Computed values

At the r2SCAN level, an O atom (bonded to 1 In and 2 Zn; 2.97 Å from the defect) at interstitial H (charge +1; as a hydroxyl; nearest metals Zn at 2.4 Å, In at 2.7 Å, In at 2.7 Å, Zn at 2.9 Å and Zn at 3.0 Å) in amorphous 2:1:3 indium-gallium-zinc oxide (remark: such values missed their lab check; a learned potential made the glass) shows a NQCC C_Q for ¹⁷O of 4.91 MHz and a quadrupolar asymmetry of 0.18. At the r2SCAN+rVV10//rev-vdW-DF2 level, C2* decomposition to 2 C* over iridium (100) (remark: not checked against measurements) shows a ΔrE for separately adsorbed species of -1.40 eV. According to HSE06, a Zr–C defect pair (Zr_Si–C_Si) in alpha-quartz SiO2 (charge +1, spin 1/2, about C1 symmetry, nucleus: O with 1 Si at 1.68 Å, with the most spin) has a smallest-magnitude principal value of the ¹⁷O hyperfine tensor of 90.0 MHz, an intermediate-magnitude principal value of the ¹⁷O hyperfine tensor of 91.9 MHz, a ¹⁷O HFC principal value Aii (greatest in magnitude) of -310 MHz and a core correction A1c to the ¹⁷O Fermi-contact hyperfine coupling of 112 MHz. According to r2SCAN, a Cd–Ca defect pair (Cd_Ga–Ca_Ga) in wurtzite GaN in P63mc (spin state with total moment 0 μB for defect charge 0 and 1 μB for defect charge -1) (remark: the spin is unsure; may be a broken-symmetry spin state; depends on the cell's size; such values missed their lab check) has an emission FWHM at 0 K for electron capture in charge state 0 of 0.28 eV. According to HISS, interstitial O near the interface of amorphous Al2O3 on amorphous InGaZnO4 (4.4 Å into the amorphous InGaZnO4 from interface 1, bonded to 2 O at charge +2, bonded to 2 Ga + 1 Zn at charge -2, Fermi level at the VBM of amorphous InGaZnO4, against O2 molecules) (remark: one site in one model; includes a wider rearrangement of the stack; the defect moves or rebonds away from this site; not converged with the cell's size; not checked against measurements) has a formation energy of the -2 charge state of 4.90 eV. According to r2SCAN+rVV10//rev-vdW-DF2, W/WSi2(112) (tetragonal, Si termination, O precoverage 14.5 nm⁻²) (lateral cell area: 1.24 nm²) (remark: the same calculation in rev-vdW-DF2 missed its lab check on clean surfaces; the surface itself rearranges; the layer rearranges into a higher form than its reference, and a lower one may exist; an adsorbed state may be short-lived; the layer has a lower arrangement that the search missed; may include a further rebuilding of the surface) has a formation energy relative to W(s) of 1.06 eV and an adsorption energy penalty vs. the clean surface (positive = weaker binding) of -0.46 eV. According to LAK on r2SCAN geometries, an H atom (neighbours Zn at 1.63 Å (which has 3 O), Zn at 1.82 Å (3 O); nearest O at 2.77 and 2.79 Å) at an O vacancy holding one H (charge 0; as H on metal; the missing O was bonded to 1 In and 2 Zn; nearest metals Zn at 1.7 Å, Zn at 2.0 Å, In at 2.3 Å, Zn at 3.0 Å and Zn at 3.1 Å) in amorphous 1:1:2 indium-gallium-zinc oxide (remark: not checked against measurements; a learned potential made the glass; this form is never the stable one in HSE06) has an isotropic hyperfine constant A_iso of ¹H of 37.7 MHz, a principal value of A(¹H) with the smallest magnitude of 35.1 MHz, a ¹H A-tensor principal value (middle by absolute value) of 35.8 MHz and an A_max(¹H) (hyperfine principal value of largest magnitude) of 42.3 MHz. At the DD-PBE0 on HSE06 geometries level, a Li-on-Ga substitution (Li_Ga) in monoclinic Ga2O3 (charge +1, spin 3/2, on the Ga site with 4 O at a mean 1.84 Å, about Cs symmetry, nucleus: Ga with 6 O at 1.93 to 2.06 Å, 2.03 Å from the atom with the most spin, mean of 2 alike) (remark: the ground state is unsure; the isotropic part lacks core polarization) shows an isotropic hyperfine parameter a(⁶⁹Ga) of -20.9 MHz and a ⁶⁹Ga anisotropic hyperfine parameter b (A∥ = a + 2b) of -0.25 MHz.